First-principles data

CdZnSnSe4 in I-4, #82, biaxially strained by +1% in the (001) plane / HSEsol / theoretical energy gap 1.67 eV
HfAuIn in F-43m, +2% biaxial strain in the (001) plane / PBE0 / theoretical direct gap Eg,dir 1.649 eV
CaYB2O6 in R-3 / PBEsol / lowest zone-center optical phonon frequency (negative if imaginary) 126.1 cm^-1
NbPd in P4/mmm, #123 / r2SCAN / ρ_calc 10.28 g/cc / mean nearest-neighbour distance 2.795 Å / lattice parameter a 2.795 Å / cell length c 4.121 Å / mean bond length between the Pd site and its 12 nearest neighbours 2.835 Å
SrAgGaN in P4/nmm, #129 / optB88-vdW / volume per atom 19.6 Å³ per atom
Ba3NiO4 in I4/mmm / HSE06 / lowest zone-center optical phonon frequency (negative if imaginary) -43.75 cm^-1
Na2PdH6 in Fm-3m, #225, uniaxially strained by +2% along [001] / r2SCAN (remark: without LO-TO splitting) / highest optical phonon frequency at Γ 2003 cm^-1
Te4As3PI4 in P3m1, #156, uniaxially strained by +1.6% along [1-100] / LDA / theoretical energy gap 0.81 eV
Cs2La2SSe3 in P3m1, #156 / rMS-RPBEl / volume per atom 36.7 Å³ per atom
In2Al5P7 in R3m, #160 / PBEsol / elastic constant C13 44.54 GPa / elastic constant C33 154.1 GPa / elastic constant C44 35.84 GPa / isotropic Poisson ratio (VRH) 0.282 / Vickers hardness (empirical model) 6.180 GPa / longitudinal wave velocity of the polycrystalline aggregate 6.529 km s⁻¹
Zr2PbAsTe2 in P-4m2 / LDA / lowest zone-center optical phonon frequency (negative if imaginary) 68.71 cm^-1
Ti3Zn2Ga in P4/mmm, #123, biaxially strained by -0.75% in the (001) plane / r2SCAN / DOS near EF (about ±0.2 eV) 0.894 states/eV per atom / strain energy 0.616 meV/atom / mean biaxial stress (tension positive) -0.996 GPa
RbIBr2 (rubidium dibromoiodate) in R-3m, #166 / HSEsol / K0 11 GPa
Mg2Sc2Rh3 in R-3m / PET-MAD-S 1.6 (machine-learned potential) / Hill shear modulus 36.18 GPa / Young's modulus E in the Hill approximation 96.66 GPa / elastic constant C11 159.7 GPa / elastic constant C12 71.83 GPa / elastic constant C13 69.46 GPa / elastic constant C33 143.3 GPa
TiCu3 in Pm-3m, #221 / HISS (remark: doubtful) / volume per atom 13.9 Å³ per atom
Ba4SnGe3O12 in P1, #1 / MACE-MPA-0 (machine-learned potential) / transverse wave speed cT in a polycrystalline solid 2.089 km s⁻¹ / Debye characteristic temperature from elastic data 264.4 K